DFT results

We ran r2SCAN on an In atom (neighbours O at 2.12, 2.15, 2.15, 2.27 and 2.38 Å; H at 1.80 Å; nearest metal In at 3.30 Å; 1.8 Å from the defect) at interstitial H (charge -1; as H on metal; nearest metals In at 1.8 Å, In at 1.9 Å, Ga at 2.8 Å, Ga at 3.2 Å and In at 3.5 Å) in amorphous In-Ga oxide (In:Ga = 3:1) (remark: not checked against measurements; a learned potential made the glass; usually not the lowest form at this charge; without the cell's charged background, about 0.2 eV higher per unit of positive charge; with the core hole its sign may differ) and found that its initial-state ΔBE(In 1s) vs. the In mean in the defect-free film is -0.06 eV and its In 1s binding energy shift in the initial-state approximation, relative to the same atom without the defect is -0.31 eV.

When an In atom (with a share of the trapped electrons; neighbours O at 2.17, 2.23, 2.35 and 2.37 Å; nearest metal Ga at 2.71 Å; 1.99 Å from the defect) at an O vacancy (charge 0; the missing O was bonded to 1 In and 2 Ga; nearest metals Ga at 1.7 Å, In at 2.0 Å, Ga at 2.1 Å, Ga at 3.0 Å and Zn at 3.3 Å) in InGaZnO4 (amorphous, quench rate = 270 K/ps) is calculated with r2SCAN (remark: not checked against measurements; a learned potential made the glass; with the core hole its sign may differ), the initial-state ΔBE(In 1s) vs. the In mean in the defect-free film is 0.58 eV and the In 1s binding energy shift in the initial-state approximation, relative to the same atom without the defect is -0.02 eV.

We ran r2SCAN on an In atom (bonded to 5 O; 3.18 Å from the defect) at interstitial H (charge -1; as a hydroxyl; nearest metals Zn at 2.5 Å, Ga at 2.6 Å, In at 2.8 Å, In at 2.9 Å and In at 3.0 Å) in In-Ga-Zn oxide (amorphous, 2:3:1 metal atomic ratio) (remark: not checked against measurements; a learned potential made the glass; metals trap two of the electrons, and in HSE06 such forms are almost never as stable as charge +1; includes a lasting rearrangement of the glass; without the cell's charged background, about 0.2 eV higher per unit of positive charge; with the core hole its sign may differ) and found that its initial-state ΔBE(In 1s) vs. the In mean in the defect-free film is 0.17 eV and its In 1s binding energy shift in the initial-state approximation, relative to the same atom without the defect is 0.17 eV.

We ran r2SCAN on an In atom (bonded to 5 O; 2.69 Å from the defect) at interstitial H (charge -1; as a hydroxyl; nearest metals Zn at 2.3 Å, Zn at 2.3 Å, Zn at 2.5 Å, In at 2.7 Å and In at 3.1 Å) in In-Ga-Zn oxide (amorphous, 4:2:3 metal atomic ratio) (remark: not checked against measurements; a learned potential made the glass; it may ionize in a larger cell; metals trap two of the electrons, and in HSE06 such forms are almost never as stable as charge +1; without the cell's charged background, about 0.2 eV higher per unit of positive charge; with the core hole its sign may differ) and found that its initial-state ΔBE(In 1s) vs. the In mean in the defect-free film is 0.15 eV and its In 1s binding energy shift in the initial-state approximation, relative to the same atom without the defect is 0.19 eV.